r2SCAN+rVV10//rev-vdW-DF2 predicts that the dissociation of adsorbed NH3 into adsorbed NH2 and H on NH-precovered Ir(211) (9.1 NH per nm²) (1.09 nm² surface supercell) (remark: the same calculation in rev-vdW-DF2 missed its lab check on clean surfaces' barriers; the layer rearranges into a higher form than its reference, and a lower one may exist) has a reverse activation energy relative to the separately adsorbed products of 1.17 eV.

RPBE//rev-vdW-DF2 predicts that the reaction Si2H6* → SiH3SiH2* + H* on Si-terminated tetragonal MoSi2(112) precovered with 6.5 Br per nm² (1.24 nm² cell) (remark: the surface itself rearranges; the layer rearranges into a higher form than its reference, and a lower one may exist; the layer has a lower arrangement that the search missed) has a reverse activation energy relative to the separately adsorbed products of 1.18 eV.

RPBE//rev-vdW-DF2 predicts that the reaction Ni(Cp)* → Ni(cyclo[CCHCHCHCH])* + H* on Al/Ni-terminated NiAl(110) precovered with 3.2 I per nm² (0.94 nm² surface supercell) (remark: an adsorbate's ring lies on the surface, and has nearly left its metal; the barrier may be too high, as the path starts above the reactants' lowest state) has a reverse activation energy relative to the separately adsorbed products of 0.70 eV.

optB88-vdW//rev-vdW-DF2 predicts that the elementary step SiH3CH3* → CH3* + SiH3* on NiSi(111) (Ni/Si termination) precovered with 6.9 Cl per nm² (1.16 nm² surface supercell) (remark: the same calculation in rev-vdW-DF2 missed its lab check on clean surfaces' barriers; the layer rearranges into a higher form than its reference, and a lower one may exist; the barrier may be too high, as the path starts above the reactants' lowest state; the saddle has no imaginary mode on a rigid slab) has a reverse activation energy relative to the separately adsorbed products of 2.09 eV.

rev-vdW-DF2 predicts that cleavage of Si2H6* to 2 SiH3* on Si-terminated tetragonal WSi2(112) at 18.5 nm⁻² W precoverage (1.24 nm² surface supercell) (remark: this method missed its lab check on clean surfaces' barriers; an adsorbed state may be short-lived; the layer is metastable; only an estimate, as no saddle converged; a reactant or product has no intact minimum) has a reverse activation energy relative to the separately adsorbed products of 1.71 eV.

rev-vdW-DF2 gives the reaction SiH3Cl* → SiH2Cl* + H* on Si-terminated MnP-type RhSi(011) (axes b < a < c) precovered with 8.8 Cl per nm² (1.58 nm² cell) (remark: this method missed its lab check on clean surfaces' barriers; the layer rearranges into a higher form than its reference, and a lower one may exist; an adsorbed state may be short-lived) a reverse activation energy relative to the separately adsorbed products of 1.40 eV.

RPBE//rev-vdW-DF2 gives the reaction HCOOH* → HCO* + OH* on Mo(321) precovered with 5.4 I per nm² (1.11 nm² cell) (remark: the layer rearranges into a higher form than its reference, and a lower one may exist) a reverse activation energy relative to the separately adsorbed products of 2.03 eV and a ΔE_TS relative to the clean surface (gas-phase reference for both) of 1.80 eV.

RPBE//rev-vdW-DF2 gives SiHCl3(ads) → SiHCl2(ads) + Cl(ads) on NbSi2(10-12) (Si termination, I precoverage 5.2 nm⁻²) (1.53 nm² surface supercell) a reverse activation energy relative to the separately adsorbed products of 2.33 eV and an E_TS − E(gas-phase reactant) of 2.52 eV.

RPBE//rev-vdW-DF2 predicts that the reaction AlH(CH3)2* → AlH(CH3)* + CH3* on Al-terminated Al3Ta(110) precovered with 17.2 Al per nm² (1.4 nm² cell) (remark: the surface itself rearranges; the barrier may be too high, as the path starts above the reactants' lowest state) has a reverse activation energy relative to the separately adsorbed products of 0.27 eV.

optB88-vdW//rev-vdW-DF2 gives the reaction NH* → H* + N* on Al/Co-terminated CoAl(110) precovered with 14.3 Al per nm² (0.91 nm² surface supercell) (remark: the same calculation in rev-vdW-DF2 missed its lab check on clean surfaces' barriers; the surface itself rearranges) a reverse activation energy relative to the separately adsorbed products of 1.94 eV.

RPBE//rev-vdW-DF2 gives the reaction HI* → H* + I* on Si-terminated CoSi2(111) precovered with 7.2 I per nm² (1.12 nm² cell) a reverse activation energy relative to the separately adsorbed products of 0.62 eV and an E_TS − E(gas-phase reactant) of 0.45 eV.

optB88-vdW//rev-vdW-DF2 gives the reaction AlH(CH3)2* → AlH(CH3)* + CH3* on the Al/Sc termination of Al3Sc(111) precovered by CH3 at 8.6 per nm² (1.16 nm² surface supercell) (remark: the same calculation in rev-vdW-DF2 missed its lab check on clean surfaces' barriers; the layer rearranges into a higher form than its reference, and a lower one may exist) a reverse activation energy relative to the separately adsorbed products of 0.48 eV.

r2SCAN+rVV10//rev-vdW-DF2 gives the dissociation of adsorbed CH3CH2I into adsorbed CH3CHI and H on CO-precovered Ru(0001) (9.8 CO per nm²) (1.02 nm² surface supercell) (remark: the same calculation in rev-vdW-DF2 missed its lab check on clean surfaces' barriers; an adsorbed state may be short-lived; further bonds break past the saddle) a reverse activation energy relative to the separately adsorbed products of 0.42 eV.

RPBE//rev-vdW-DF2 gives the reaction SiH2I2* → SiHI2* + H* on Co/Si-terminated CoSi(100) precovered with 1.9 (Cp) per nm² (1.56 nm² cell) a reverse activation energy relative to the separately adsorbed products of 0.37 eV and an E_TS − E(gas-phase reactant) of -0.65 eV.

RPBE//rev-vdW-DF2 gives the reaction Si3H8* → SiH3SiH2SiH2* + H* on Si-terminated Mo3Si(110) precovered with 3.0 CO per nm² (1.35 nm² cell) a reverse activation energy relative to the separately adsorbed products of 0.19 eV, an E_TS − E(gas-phase reactant) of -0.66 eV and a ΔE_TS relative to the clean surface (gas-phase reference for both) of 0.12 eV.

rev-vdW-DF2 gives the reaction SiHCl3* → SiHCl2* + Cl* on Si-terminated PtSi(011) (axes b < a < c) precovered with 6.3 Cl per nm² (1.58 nm² surface supercell) (remark: this method missed its lab check on clean surfaces' barriers; the layer rearranges into a higher form than its reference, and a lower one may exist; the barrier may be too high, as the path starts above the reactants' lowest state; the surface itself rearranges) a reverse activation energy relative to the separately adsorbed products of 1.48 eV.

optB88-vdW//rev-vdW-DF2 gives the reaction Si3H8* → SiH3SiHSiH3* + H* on Ni-terminated δ-Ni2Si(100) (axes b < a < c) precovered with 2.9 PF3 per nm² (1.05 nm² cell) (remark: the same calculation in rev-vdW-DF2 missed its lab check on clean surfaces' barriers; the layer rearranges into a higher form than its reference, and a lower one may exist; an adsorbate has partly split) a reverse activation energy relative to the separately adsorbed products of 0.28 eV.